Simulation summary

| formula | symmetry | system | method | remark | result |
|---|---|---|---|---|---|
| SrMgAg(001) surface | No. 62 | 8.8-Å-thick slab | PET-MAD-S 1.6 (machine-learned potential) | - | surface energy 0.7 J/m² |
| β-selenious anhydride | - | Ag at the Se position (site 2 of 2), substituted fraction x = 1/8 | DFT (PBEsol) | doubtful: it includes the strain energy of another functional's geometry | substitution energy 2.6 eV |